Calculated properties

Calculations on Pt12AuSb3 (P4/mmm, tetragonal) with r²SCAN yield an electronic density of states N(EF) with SO coupling of 0.42 per eV per atom. Calculations on Hf3Pd12Zn (P4/mmm, tetragonal) with r²SCAN yield an electronic density of states N(EF) with SO coupling of 0.37 per eV per atom. With r²SCAN, we obtain for SrAu2Sn2 (P4/nmm, tetragonal) an electronic density of states N(EF) with SO coupling of 0.37 per eV per atom. With r²SCAN, we obtain for HfGa3 (Pm-3m, cubic) an electronic density of states N(EF) with SO coupling of 0.33 per eV per atom. Calculations on Li2PtAl (F-43m, cubic) with r²SCAN yield an electronic density of states N(EF) with SO coupling of 0.32 per eV per atom and a cohesion energy calculated with SO coupling of 3.69 eV per atom. With r²SCAN, we obtain for ordered Sr0.8Ca0.2Au (P4/mmm, tetragonal) an electronic density of states N(EF) with SO coupling of 0.63 per eV per atom. Calculations on LaCuSn (P63/mmc, hexagonal) with r²SCAN yield an electronic density of states N(EF) with SO coupling of 0.17 per eV per atom. With r²SCAN, we obtain for Sc3IrAu2 (P4/mmm, tetragonal) an electronic density of states N(EF) with SO coupling of 0.58 per eV per atom. With r²SCAN, we obtain for CaAu4Zn9 (I4/mcm) an electronic density of states N(EF) with SO coupling of 0.32 per eV per atom. With r²SCAN, we obtain for Y4PdPt3 (Pm) an electronic density of states N(EF) with SO coupling of 0.59 per eV per atom. With r²SCAN, we obtain for VPd6Au5 (Immm, orthorhombic) an electronic density of states N(EF) with SO coupling of 0.43 per eV per atom. With r²SCAN, we obtain for Mg2SnS (R-3m) an electronic density of states N(EF) with SO coupling of 0.12 per eV per atom. With r²SCAN+rVV10, we obtain for Cs3Sc2US6 (C2/m, monoclinic) an electronic density of states N(EF) with SO coupling of 0.18 per eV per atom. Calculations on Ba8RhPt2Ag (P2/m, monoclinic) with r²SCAN yield an electronic density of states N(EF) with SO coupling of 0.35 per eV per atom. With r²SCAN, we obtain for Sc2IrSi2 (P4/mbm, tetragonal) an electronic density of states N(EF) with SO coupling of 0.58 per eV per atom and a cohesion energy calculated with SO coupling of 5.82 eV per atom. Calculations on TlNiOs2O8 (P-3) with r²SCAN+U yield an electronic density of states N(EF) with SO coupling of 0.56 per eV per atom.